First-principles data

When the Σ29 (520)[001] symmetric tilt grain boundary in diamond-cubic C is calculated with r2SCAN, the nearest-neighbor C-C distance is 1.47 angstrom.
When the (33-61) twin boundary in WC-type WC is calculated with r2SCAN, the nearest-neighbor C-C distance (shortest) is 2.40 angstrom, the minimum C-W distance is 2.01 angstrom and the nearest-neighbor W-W distance (shortest) is 2.60 angstrom.